Simulation summary

According to B2GP-PLYP-D3(BJ)//ωB97X-D3(BJ), the dissociative (e,2e) reaction of gas-phase CBrI3 leading to neutral CI3 and the Br⁺ ion (remark: this method's mean absolute error is over its lab check's limit) has a thermochemical threshold energy at 0 K of 13.87 eV.
According to scalar-relativistic r2SCAN, the P–Ir pair (neutral atoms, isolated) (lowest-lying state found, rV(r)/(Z_1Z_2) in atomic units) (remark: not checked against measurements; lacks spin-orbit coupling, which matters here) has a screening function (1.5 Å apart) of 0.000467, a screening function (1.6 Å apart) of 4.58e-05, a screening function (1.8 Å apart) of -0.000408 and a screening function (2 Å apart) of -0.000536.
According to HSE06 on r2SCAN+rVV10 geometries, rock salt Ga0.75Sc0.25N with In on 12.5% of the cation sites (stress-free, one quasi-random Ga30Sc12In6N48 cell) (remark: the same calculation in r2SCAN+rVV10 missed its lab check) has an energy relative to the wurtzite phase of 509.8 meV per formula unit.
At the scalar-relativistic ωB97M-V level, an isolated O⁰–O⁰ atom pair (lowest-energy electronic solution found, vs. two non-interacting atoms) (remark: not checked against measurements; the basis may hold a barely bound electron too tightly) shows an interaction energy (0.7 Å apart) of 36.65 eV.